DFT results

compound; space group; functional; abs. cross section per particle volume (small sphere in water, 400–700 nm) [μm²/μm³]; abs. cross section per particle volume (small sphere in water, 700–1350 nm) [μm²/μm³]
intermetallic Y2RhCuAl4; Amm2, No. 38; r²SCAN; 18; 5.0
intermetallic LaRuGa2; P21/m, No. 11; r²SCAN; 13; 4.5
intermetallic Ho6Cu16Al7; Fm-3m, No. 225; r²SCAN; 22; 4.1
strontium rhodium phosphide (Sr3Rh7P2); R-3m, No. 166; r²SCAN; 21; 4.8